Calculated properties

In3Se2 (R-3m) by r2SCAN+rVV10 => E<sub>form</sub> -0.48 eV/atom
silicon monosulfide (Pnma) by r2SCAN+D4 => decomposition energy (negative if stable) 438 meV/atom
SrTeO4 (Pbcn) by r2SCAN meta-GGA => E<sub>form</sub> -1.96 eV/atom
olivine-type Mg<sub>2</sub>SnS<sub>4</sub> by r2SCAN+rVV10 => cell volume per atom 21.6 Å³/atom
Nd<sub>4</sub>O<sub>4</sub>S<sub>3</sub> (Amm2) by r2SCAN+rVV10 => splitting between the lowest and next conduction bands at the conduction band minimum 1.17 eV, minimum splitting between the top two valence bands near the VBM 0.31 eV, hole effective mass in the lightest direction 0.58 m0, hole effective mass in the heaviest direction 3.01 m0, magnitude of the exchange splitting of the valence band edge 0.00 eV, VB1–VB2 splitting at the VBM 0.44 eV
V6PdGa (Pm-3), (111) surface by r2SCAN meta-GGA => γ<sub>surf</sub> 2.40 J m-2
Y2InSn3 (Amm2) by r2SCAN+rVV10 => calculated energy band gap 0.00 eV
CeCuAl (P-62m) by r2SCAN meta-GGA => magnetic moment 0.35 μ_B/atom
Ca<sub>23</sub>Hf<sub>4</sub>TaO<sub>32</sub> (Cmmm) by r2SCAN meta-GGA => magnetic moment 0.00 μ_B/atom
perovskite strontium cobaltite, (110) facet by r2SCAN meta-GGA => γ<sub>surf</sub> 0.95 J m-2
Re<sub>2</sub>Al (I4/mmm), (110) facet by RPBE => E<sub>vac</sub> − E<sub>F</sub> 4.57 eV
Sr<sub>5</sub>In<sub>2</sub>Bi<sub>6</sub> (Pbam), (100) facet by r2SCAN+rVV10 => γ<sub>surf</sub> 0.64 J m-2
elpasolite dipotassium sodium hexafluoroaluminate by r2SCAN meta-GGA => modulus of elasticity in shear 34 GPa, modulus of elasticity in tension 84 GPa
SrTiGeO5 (P21/c) by r2SCAN meta-GGA => magnetic moment 0.00 μ_B/atom
Li8NbO6 (P-1) by r2SCAN+rVV10 => maximum on-site magnetic moment 0.45 μB, saturation magnetization 0.00 T, energy of the lowest non-ferromagnetic order relative to the ferromagnetic state -5 meV per magnetic atom
monoclinic zinc diarsenide, (100) facet by r2SCAN meta-GGA => IP 4.56 eV
L12 scandium trialuminide, (110) facet by DFT-LDA => E<sub>vac</sub> − E<sub>F</sub> 4.14 eV
KMgAs (P4/nmm) by r2SCAN+rVV10 => E<sub>form</sub> -0.85 eV/atom
RbPdCd3 (Imma) by r2SCAN meta-GGA => cell volume per atom 28.9 Å³/atom
Y<sub>2</sub>O<sub>2</sub>(O<sub>2</sub>) (C2/m), neutral yttrium monovacancy, at the Y-rich extreme by r2SCAN meta-GGA => defect formation enthalpy ΔH<sub>f</sub> 13.80 eV
IrSiTe (Pbca), (001) facet by r2SCAN meta-GGA => γ<sub>surf</sub> 0.78 J m-2
La<sub>2</sub>Au (Pnma), (013) facet by r2SCAN meta-GGA => γ<sub>surf</sub> 0.92 J m-2
wurtzite-derived zinc antimony nitride, (310) facet by r2SCAN+rVV10 => γ<sub>surf</sub> 1.77 J m-2
SrPd<sub>4</sub>Sb<sub>2</sub> (P4<sub>2</sub>/mnm), neutral antimony monovacancy, at the Sb-rich extreme by r2SCAN meta-GGA => defect formation enthalpy ΔH<sub>f</sub> 2.11 eV